Calculated properties

With PBEsol ΔSCF on r²SCAN+rVV10 geometries, we obtain for a Cl atom (bonded to Al; one of 2 alike) of intact adsorbed AlCl3 on clean Si0.5Ge0.5(100)-p(2×2) with buckled dimers (surface coverage 0.82 nm⁻²) (remark: its lab check passed, but had no case like this; one random arrangement of the alloy) a Cl 2p3/2 binding energy (referenced to the vacuum level of the adsorbate-free surface, calibrated to one measured line) of 203.86 eV.
Calculations on a Cl atom (in ClH2Si; bonded to Si) of the adsorbed product of the step O-H* + SiH2Cl2 → O-SiH2Cl* + HCl on ZnO(10-10) (wurtzite), hydroxylated, with 3.0 terminal OH/nm², 3.0 bridging OH/nm² and 3.0 H2O/nm² (surface coverage 0.75 nm⁻²) with HSE06 ΔSCF on r²SCAN+rVV10 geometries (remark: its lab check passed, but had no case like this; the product may have lower forms) yield a Cl 2p3/2 binding energy (referenced to the vacuum level of the adsorbate-free surface, calibrated to one measured line) of 204.54 eV.